Q: What does r²SCAN-L give for YPd₃Ga₄ [P4/mmm]?
A: The formation energy is -0.57 eV per atom.

Task: estimate the PET-OMat-S (machine-learned potential) result for MoRh3Zn2 [P4/mmm].
Answer: formation energy -0.32 eV per atom

Q: What does vdW-DF2 give for BaSrPdGa [R3m]?
A: The formation energy is -0.58 eV per atom.

Task: estimate the DFT (PBEsol) result for ordered GdNiGe₀.₅Si₀.₅ [P6̄m2].
Answer: formation energy -0.78 eV per atom

Task: estimate the PET-OMat-S (machine-learned potential) result for Co₅Li [P4/mmm].
Answer: formation energy 0.10 eV per atom

Task: estimate the DFT (PBEsol) result for Ga3AlAs2Sb2 [P3m1].
Answer: formation energy -0.20 eV per atom

Task: estimate the DFT (r2SCAN) result for Ca3PbF8 [Pm-3m].
Answer: formation energy -3.82 eV per atom

Q: What does SevenNet-l3i5+D3(BJ) (machine-learned potential) give for Ca2CdI6 [C2/m]?
A: The formation energy is -1.58 eV per atom.